Computed values

With r2SCAN, we obtain for a nanosheet of InCr$_2$FeO$_4$Cl$_4$ (remark: not the ground state; doubtful) a conduction band minimum below the vacuum level of 5.78 eV.
Calculations on the (10$\bar{1}$0) surface plane of 2H-SiC in P6$_3$mc (hydrogen-terminated film, 13.4 Å thick) with WC yield a conduction band minimum below the vacuum level of 2.40 eV.
With PBE, we obtain for the (100) surface plane of orthorhombic ordered Ge$_{0.5}$Si$_{0.5}$O$_2$ in Cmmm (t$_{film}$ = 9.2 Å) a conduction band minimum below the vacuum level of 5.42 eV.
Calculations on a (010) surface slab of K$_2$Au$_2$GeSe$_4$ (about 10 Å thick, orientation given in the ordered crystal's axes, with tellurium in place of the outermost selenium) with PW91 yield a conduction band minimum below the vacuum level of 3.68 eV.
Calculations on the (10-10) surface of Cu2InAlO4 in P-3m1 (8.0 Å film) with PBE+D3(BJ) yield a conduction band minimum below the vacuum level of 4.34 eV.
Calculations on a nanosheet of HfS$_2$ with PBE yield a conduction band minimum below the vacuum level of 5.09 eV.
Calculations on the (11$\bar{2}$0) surface plane of CuPt-ordered In$_{0.5}$Al$_{0.5}$P in R3m (t$_{film}$ = 8.1 Å) with r2SCAN yield a conduction band minimum below the vacuum level of 3.99 eV.
With LDA, we obtain for a nanosheet of rhombohedral GeBi$_2$Te$_4$ in R$\bar{3}$m (2-layer-thick film) a conduction band minimum below the vacuum level of 4.44 eV.
Calculations on the (11$\bar{2}$0) surface plane of rhombohedral InAlS$_3$ in R3c (t$_{film}$ = 9.4 Å) with PBE0@PBE yield a conduction band minimum below the vacuum level of 4.12 eV.
With PBEsol, we obtain for the (11$\bar{2}$0) surface plane of rhombohedral MgInAlO$_4$ in R3m (t$_{film}$ = 8.2 Å) a conduction band minimum below the vacuum level of 3.87 eV.
With PBEsol, we obtain for the (100) surface plane of rutile-type ZrO$_2$ (t$_{film}$ = 12.3 Å) a conduction band minimum below the vacuum level of 3.92 eV. Experimentally, ZrO2 (phase not stated) has an electron affinity of 2.5 eV.
With HSE06, we obtain for the (111) surface plane of antifluorite Li$_2$Se (t$_{film}$ = 13.7 Å) a conduction band minimum below the vacuum level of 1.15 eV.